We ran PBEsol on orthorhombic Mg3Zn2Se2Te3 in Imm2 and found that its bulk modulus is 45 GPa.
We ran LDA on AgIn2BiS2 in I-4m2 and found that its bulk modulus is 57 GPa.
We ran EAM (force field) on tetragonal TaCu in P4/nmm (remark: doubtful: it relaxed to a cell whose proportions differ from the given one's by over 8%) and found that its bulk modulus is 112 GPa.
We ran HSE06 on tetragonal Pt2AuIn in P4/mmm and found that its bulk modulus is 189 GPa.
When tetragonal Hf3NbCN2 in I4mm is calculated with PBEsol, the bulk modulus is 237 GPa.
We ran PBEsol on NiAs-type BaO in P63/mmc and found that its bulk modulus is 76 GPa. Measurements on BaO (NaCl type, Fm-3m) find a bulk modulus of 69 GPa.
We ran PET-MAD-S 1.6+D3(BJ) (machine-learned potential) on orthorhombic ZnBiInS4 in Imma and found that its bulk modulus is 70 GPa.
We ran PBEsol on GdZn2Al2 in I4/mmm and found that its bulk modulus is 86 GPa.
We ran PBEsol on trigonal CoNi3Pd2 in P3m1 and found that its bulk modulus is 217 GPa.
When hexagonal CaAuSb in P63mc is calculated with GAM (remark: doubtful: this method may have relaxed the cell to another structure than the given one), the bulk modulus is 41 GPa.
When monoclinic TaNbW8Mo2 in Cm is calculated with PET-OMAD-S (machine-learned potential), the bulk modulus is 267 GPa.
When rhombohedral C5As4 in R3c is calculated with rVV10, the bulk modulus is 9 GPa.
We ran PBEsol on trigonal SrLaNi2Sb2 in P-3m1 and found that its bulk modulus is 74 GPa.
When LaPt2Al in R-3m is calculated with PET-OMAD-S (machine-learned potential), the bulk modulus is 98 GPa.
We ran LDA+U on Cu3PSe4 in I-42m and found that its bulk modulus is 78 GPa.
When rhombohedral Rb2InBiI6 in R3 is calculated with r2SCAN, the bulk modulus is 12 GPa.